Calculated properties

* Pt2WTiSi4 (P4/mmm), neutral Ti-on-Pt antisite (next to 2 Pt, 8 Si and 4 W), 32-atom supercell: r²SCAN mean outward shift of the defect site's first shell of neighbours -0.019 Å, largest shift of a host atom 0.282 Å
* NbTa2AsP2 (Amm2): r²SCAN volume 16.4 Å³ per atom
* HfZrS2Se2 (P3m1), Cl substituting for S (site 3 of 4), 1 in 12: PBEsol0 computed gap between filled and empty levels 0.000 eV
* In3Te (R-3m): LDA density of states within about 0.2 eV of the Fermi level 0.406 states/eV per atom, mean Fermi velocity 9.569 10⁵ m/s
* Sn4Au2Pd (C2/m), (0 1 0) surface, film thickness 10.4 Å: r2SCAN+SOC work function 4.53 eV
* Al6Ag (R-3m): SOGGA density of states within about 0.4 eV of the Fermi level 0.337 states/eV per atom
* half-Heusler PtDySb: HSE density of states within about 0.4 eV of the Fermi level 1.313 states/eV per atom, spin polarisation near the Fermi level -99.28 %, largest spin moment on one atom 5.015 μB
* tetragonal lead titanate (P4mm), As at the O position (1-fold site), on 1 of 18 sublattice sites: HSE substitution energy 6.05 eV
* AgBS2 (P2_1): LDA (remark: doubtful: it includes the strain energy of another functional's geometry) formation energy -0.29 eV per atom
* AlGa4In3Sb8 (Cm), neutral Sb-on-In antisite (site 1 of 3), 48-atom supercell: r²SCAN mean outward shift of the defect site's first shell of neighbours 0.125 Å, largest shift of a host atom 0.258 Å
* 3R-CuYO2, Rh at the Cu position, on 1 of 7 sublattice sites: GGA-PBEsol substitution energy 2.28 eV
* Sn3Pd2RhY3 (P-62m), (10-10) surface, film thickness 13.0 Å: r²SCAN surface energy 1.36 J/m²
* ordered PdGe0.5Si0.5 (P4mm), (1 1 0) surface, film thickness 19.3 Å: OFR2 (remark: doubtful: it includes the strain energy of another functional's geometry) surface energy 0.80 J/m²
* GdCuGa3 (I4mm): HSE (remark: doubtful: it includes the strain energy of another functional's geometry) formation energy -0.53 eV per atom
* Ba2Nb2O7 (C2/m), (110) surface, 18.6 Å film: HISS+SOC computed smallest direct gap 6.308 eV
* Pd3In (Pmmn), Mg substituting for In, 1 in 8: r²SCAN density of states within about 0.4 eV of the Fermi level 0.481 states/eV per atom
* ordered Ta0.5Nb0.5Mo3 (P4/mmm), neutral Ta-on-Nb antisite, 32-atom supercell: HSE density of states within about 0.4 eV of the Fermi level 0.406 states/eV per atom
* Ag6Sn5 (C2/m), neutral Ag vacancy (12-fold site), 33-atom cell, Ag-rich: r2SCAN+SOC (remark: doubtful: it includes the strain energy of another functional's geometry) formation energy 0.53 eV
* HfTe2Se (Pm): rVV10 bulk modulus 34 GPa
* KSrSb (P63/mmc), Cs substituting for K, 1 in 16: LDA substitution energy 0.20 eV
* PtCo2Rh (I-4m2), (1 0 0) surface, film thickness 5.5 Å: PBEsol+DMFT largest lasting moment of a d shell in the paramagnet 1.749 μB, largest instantaneous moment of a d shell 1.955 μB
* In3CuIr2Mg3 (P-62m): GGA-PBEsol shear modulus (Hill average) 44.66 GPa, Young's modulus (Hill average) 117.2 GPa, elastic constant C11 183.1 GPa, elastic constant C12 82.78 GPa, elastic constant C13 73.99 GPa, elastic constant C33 125.5 GPa
* ZnPdSrGe2 (I-4m2), (1 0 0) surface, film thickness 8.5 Å: LDA (remark: doubtful) density of states within about 0.2 eV of the Fermi level 0.460 states/eV per atom
* Ga3AlAu4Zr4 (P-43m): HSE bulk modulus 129 GPa
* NiMnCaP2 (I-4m2), (1 0 0) surface, film thickness 7.5 Å: LDA work function 4.20 eV
* Ge3Se2Te (P2_1/m), (0 1 0) surface, film thickness 4.0 Å: HSE electron affinity 3.54 eV
* SrPd2In (R-3m): HSE (remark: doubtful) mean Fermi velocity 8.112 10⁵ m/s
* ZnYSbO (P4/nmm): MACE-MPA-0 (machine-learned potential) lowest optical phonon at the zone centre (negative if imaginary) 41.50 cm⁻¹
* Ta4AlC3 (P63/mmc), Ge substituting for C (site 1 of 2), 4.17% Ge: M11-L density of states within about 0.4 eV of the Fermi level 0.327 states/eV per atom
* Ga3FeMg2 (P6_3/mmc): HSE computed band gap 0.00 eV
* MgCd4Se5 (I-4), (100) surface, 9.6 Å film: LDA computed band gap 0.68 eV
* NbSiSe (P4/nmm): r2SCAN+D3(BJ) formation energy -0.77 eV per atom